{"formula": "wurtzite GaN", "sg": "P63mc", "case": "Sb on N's site, charge +1, spin 1/2, about C1 symmetry, nucleus: Ga with 3 N at 1.91 to 1.94 Å and 1 Sb at 2.42 Å, 2.42 Å from the atom with the most spin", "xc": "HSE", "remark": "the isotropic part lacks core polarization", "principal value of A(⁶⁹Ga) closest to zero [MHz]": -11.4, "intermediate-magnitude principal value of the ⁶⁹Ga hyperfine tensor [MHz]": -46.1, "⁶⁹Ga A-tensor eigenvalue of largest magnitude [MHz]": -46.6}